crystal & system & theory & remark & only stable charge state within the gap of amorphous InGa3Zn2O8 [e] \\
\hline
complex of one oxygen vacancy and 2 fluorine atoms near the a-HfO2/a-InGa3Zn2O8 interface & 0.7 Å from interface 1 on the amorphous InGa3Zn2O8 side & HSE06 hybrid DFT & one site in one model; shallow levels aren't counted & 0.00 \\
hydrogen interstitial near the heterointerface of an amorphous Al2O3 film on amorphous InGa3Zn2O8 & 4.0 Å from interface 1 in a-InGa3Zn2O8, bonded to 1 O for q = +1 and to 1 Ga + 1 Zn for q = -1 & r2SCAN meta-GGA & one site in one model; shallow levels aren't counted & 1 \\